{"formula": "Y₇Pd₂Se₂", "sg": "Imm2", "xc": "DFT-HSE06", "calculated bandgap [eV]": 0.00}